At the SCAN0 level, RbYSe₂ [R3m, no. 160] (at the lattice parameters of KYSe₂) shows a calculated direct band gap of 4.746 eV.
At the MACE-MPA-0+D3(BJ) (machine-learned potential) level, fergusonite lutetium orthoniobate [C2/c, no. 15] (uniaxial strain ε = +1.6% along [100]) shows a volume of 12.0 A^3/atom.
According to rSCAN, In2GaAs2Bi [Cm] has an average DOS within approximately ±0.2 eV of the Fermi level of 0.026 states/eV per atom.
According to GGA-PBEsol, HfAuAl [F-43m, no. 216] has a m_e* of 0.31 m_0.
At the r²SCAN level, ScRhNiLi [F-43m, no. 216] (at the lattice parameters of ScRhNiZn) shows an average DOS within approximately ±0.2 eV of the Fermi level of 0.341 states/eV per atom, a mean magnitude of the group velocity on the Fermi surface of 6.842 10⁵ m/s and a largest single-site spin moment (m_max) of 0.000 μ_B.
According to GGA-PBEsol, HfMoC [P31m, no. 157] (remark: doubtful) has an electron-phonon resistivity at 300 K of 99.6 μΩ-cm.
According to GGA-PBEsol, DyV₂O₆ [P-31m, no. 162] has a ρ of 5.853 g/cc, a mean nearest-neighbour (NN) spacing of 1.927 Å, an a-axis lattice constant of 4.931 Å, a c-axis lattice parameter of 4.856 Å and a mean distance d_avg of the 6 nearest atoms from the V site of 1.884 Å.
At the MACE-MPA-0 (machine-learned potential) level, PtNiCoAl₃ [P4mm, no. 99] (remark: without LO-TO splitting) shows a maximum zone-center phonon frequency (no LO-TO splitting) of 341 cm^-1.
At the LDA level, TiIrPt [P6₃/mmc, no. 194] shows an average DOS within approximately ±0.2 eV of the Fermi level of 0.603 states/eV per atom.
At the BEEF-vdW level, WIr₅Al₄ [P4/mmm, no. 123] shows an average DOS within approximately ±0.2 eV of the Fermi level of 0.304 states/eV per atom.
According to r2SCAN+D4, SiO2 [Cc] (+1.6% biaxial strain in the (010) plane) has an energy relative to the unstrained structure of 1.951 meV/atom and an average in-plane stress (σ_xx + σ_yy)/2 (tensile > 0) of 1.325 GPa.
According to mBEEF, Sr₂AsBr [R-3m, no. 166] ((0001) biaxial strain, ε = +2.4%) has a volume of 35.0 A^3/atom.
According to HSE06, CdLaAuGa [F-43m, no. 216] (remark: without LO-TO splitting) has a maximum zone-center phonon frequency (no LO-TO splitting) of 148 cm^-1.
According to r²SCAN, Li2PbSe3 [Imm2] has a volume of 26.5 A^3/atom.
According to HSE06, RbGeP [R3m, no. 160] has a calculated bandgap energy of 1.26 eV.
According to r²SCAN, NaBi2TaO6 [R3] (+1.5% biaxial strain in the (10-10) plane) (remark: without LO-TO splitting) has a maximum zone-center phonon frequency (no LO-TO splitting) of 730 cm^-1.
According to r²SCAN, Ag2InScO4 [P-3m1] (remark: doubtful) has a harmonic mean of the directional hole effective masses of 0.775 m_0.
At the PET-OMAD-S (machine-learned potential) level, In₂GaBSb₂P₂ [Pmm2, no. 25] shows a formation energy of 0.07 eV atom⁻¹.
At the HSE06 level, CuAg₃Ge₂S₄Te₂ [P1, no. 1] (remark: doubtful: it includes the strain energy of another functional's geometry) shows an excess enthalpy over a mechanical mixture of Imm2 Ag₂GeS₂Te and Imm2 Cu₂GeS₂Te of 3.347 meV/atom.
At the HSE06 level, ordered Ga₀.₇₅Al₀.₂₅As₀.₂₅P₀.₇₅ [Pmm2, no. 25] shows a formation energy of -0.54 eV atom⁻¹.
At the r2SCAN+rVV10 level, CdBeZn₂O₄ [I-42m, no. 121] shows a calculated direct band gap of 1.522 eV.
At the Stillinger-Weber (force field) level, zinc-blende ZnS ((110) biaxial strain, ε = +1.6%) shows an energy relative to the unstrained structure of 2.992 meV/atom and an average in-plane stress (σ_xx + σ_yy)/2 (tensile > 0) of 1.516 GPa.
According to r²SCAN, CaRuIrAs₂ [I-4m2, no. 119] has an out-of-plane (c-axis) ρλ product of 16.03 10⁻¹⁶ Ω m².
At the r²SCAN level, PdCuZn [I4mm] (remark: without LO-TO splitting) shows a maximum zone-center phonon frequency (no LO-TO splitting) of 205 cm^-1.
According to MACE-MPA-0 (machine-learned potential), Sn₁₁C [P3m1, no. 156] has an elastic modulus C44 of 11.10 GPa, a Hill-averaged Poisson ratio of 0.371, a hardness (Vickers, empirical estimate) of 1.736 GPa, a polycrystalline P-wave velocity of 3.171 km/s, an aggregate shear-wave velocity V_S of 1.436 km/s and a Debye temperature from elastic constants of 150.7 K.
At the AM05 level, Pt₂CuZn [P4/mmm, no. 123] shows a formation energy of -0.36 eV atom⁻¹.
At the GGA-PBEsol level, In₇P₃As₄ [R3m, no. 160] shows a lowest ω_opt(Γ) (< 0 if imaginary) of 25.91 cm^-1, an isotropic average of the lattice thermal conductivity tensor at 300 K of 18.70 W/m-K, a lattice thermal conductivity κ_⊥ (normal to c) at 300 K of 19.81 W/m-K and a directionally averaged lattice thermal conductivity at 300 K without isotope scattering of 18.74 W/m-K.
According to MACE-MPA-0+D3(BJ) (machine-learned potential), distrontium stannate [Cmce, no. 64] ((100) biaxial strain, ε = -3%) has a lowest ω_opt(Γ) (< 0 if imaginary) of -57.21 cm^-1.
According to HSE06, InGa₅As₆ [P3m1, no. 156] has a volume of 23.8 A^3/atom.
According to HSE06, Zr₃BC₃ [P4/mmm, no. 123] has an elastic modulus C33 of 542.7 GPa, an elastic modulus C44 of 111.0 GPa, a Hill-averaged Poisson ratio of 0.221, a polycrystalline P-wave velocity of 8.151 km/s, an aggregate shear-wave velocity V_S of 4.881 km/s and a Debye temperature from elastic constants of 698.1 K.
At the HSE06 level, La2ZnGa3Al4 [P-4m2] shows a formation energy of -0.52 eV atom⁻¹.
According to r²SCAN, ordered Hg₀.₅Zn₀.₅S [Pna2₁, no. 33] ((001) biaxial strain, ε = +1%) has a volume of 22.8 A^3/atom.